BiSnIn3(100) [C2/m, #12], thickness t = 11.4 Å; HSE12s+SOC; work function: 4.02 eV
IrLa2(10-10) [P-3m1, #164], thickness t = 10.9 Å; r2SCAN+SOC; work function: 2.52 eV